DFT results

* As vacancy with added F near the interface of Al2O3 on cation-terminated In0.5Ga0.5As(001), 7.9 Å into the In0.5Ga0.5As from interface 1, the upper cation-terminated (001) face of In0.5Ga0.5As against Al2O3: HISS (remark: one site in one model; shallow levels aren't counted) charge state with minimum formation energy at the In0.5Ga0.5As VBM 2 e, stable charge state for the Fermi level at the In0.5Ga0.5As conduction band minimum 0.00 e